HSEsol run on Cd₁₅CaGe₁₅SiAs₃₂ (P1, triclinic) finished: ΔHf = -0.16 eV per atom
r²SCAN run on KBaScMoO6 (P42/mmc) finished: bulk elastic modulus = 156 GPa